Crystal  Case  Theory  Remark  Result
(H$_2$)_i in a-InGaZnO$_4$  mean of void-adjacent sites  HISS  a learned potential made the glass; not checked against measurements  minimum activation energy for one-step splitting of H$_2$ into one metal-bonded H and one OH group at charge 0 0.58 eV; minimum energy barrier for one H$_2$ hop to another site at charge 0 0.97 eV
interstitial H in amorphous Ga-Zn-O with an Ga/Zn atomic ratio of 2/1  site average  DD-PBE0  a learned potential made the glass; not checked against measurements  lowest single-hop oxygen-to-oxygen proton migration barrier, charge +1 0.77 eV; lowest single-hop barrier from metal-bound H to hydroxyl, charge state -1 1.68 eV
interstitial H$_2$ molecule in amorphous In-Ga-Zn oxide (In:Ga:Zn = 4:2:3)  mean of void-adjacent sites  HISS  a learned potential made the glass; not checked against measurements  minimum activation energy for one-step splitting of H$_2$ into one metal-bonded H and one OH group at charge 0 0.55 eV; minimum energy barrier for one H$_2$ hop to another site at charge 0 1.50 eV